Computed values

crystal	symmetry	theory	frontier-band DMFT long-time local moment [μ_B]
V2Si2O7	P-1, No. 2	r²SCAN+DMFT on the frontier bands at 600 K, paramagnetic	2